Simulation summary

Calculations on interstitial F (F(i)) diffusion in bixbyite In2O3 (q = -1) with HSE06 (remark: this method missed its lab check) yield an E_m (3D) of 1.78 eV.
With r2SCAN with HSE06 band edges, we obtain for Se on the Ge site in Ga2GeSe in #122 (remark: further charges may be stable) a (2+/+) level relative to the valence band maximum of 1.18 eV, a (2+/+) level's depth below the conduction band minimum of 0.02 eV, a (+/0) level relative to the valence band maximum of 1.19 eV and a (+/0) level's depth below the conduction band minimum of 0.00 eV.
With r2SCAN+rVV10, we obtain for NbV3O10 in #115 a calculated monolayer band gap of 1.79 eV.
Calculations on interstitial O in Ca2Ge3O8 in C2/m (in the growth that favours it most) with r2SCAN with HSE06 band edges yield a defect formation enthalpy with the Fermi energy at midgap of 2.61 eV.